crystal; symmetry; system; method; remark; result; expt.
W; Im-3m; -; RPBE; -; "electronic density of states near the Fermi level (within about 0.2 eV) 0.447 states/eV per atom; mean magnitude of the group velocity on the Fermi surface 7.836 10⁵ m/s; isotropic shear modulus μ (Hill approximation) 145.9 GPa; Young's modulus (Voigt–Reuss–Hill average) 375.8 GPa; C11 496.7 GPa; C12 193.9 GPa"; shear modulus 150 GPa, Young's modulus 411 GPa (fiber), C11 522 GPa, C12 198 GPa (bcc)
Li2 Pb1 Si1; P63/mmc; at 2 GPa; rSCAN; doubtful; electronic density of states near the Fermi level (within about 0.2 eV) 0.328 states/eV per atom; -
C2 Si1 Sn3; P3m1; -2.4% biaxial strain in the (0001) plane; LDA; -; electronic density of states near the Fermi level (within about 0.2 eV) 0.261 states/eV per atom; -
A15 V3Pt; Pm-3n; +3% uniaxial strain along [001], other dimensions held; PBE; -; "electronic density of states near the Fermi level (within about 0.2 eV) 1.423 states/eV per atom; E_strained − E_unstrained 14.27 meV atom⁻¹; tension-positive uniaxial stress 10.80 GPa"; -